DFT results

Compound, System, Functional, Remark, "ΔE_seg (bulk Ru substitutional reference, negative = exothermic segregation) [eV]"
Re at the (10-11)[1-210] symmetric tilt grain boundary in hcp Ru, "substituting on the most open Ru site, one solute atom per 0.66 nm²", r2SCAN meta-GGA, this method missed its lab check, -0.07
Mg at the Ru(0001)/TiN(111) coincidence interface with N-terminated TiN, "substituting on the most compressed Ru site, one solute atom per 1.01 nm², matched at 16:13 surface cells, rotated by 13.9°, TiN strained by 0.3% and 0.3%", r2SCAN meta-GGA, "not checked against measurements; an idealized interface, with no sites tried inside the TiN", -1.86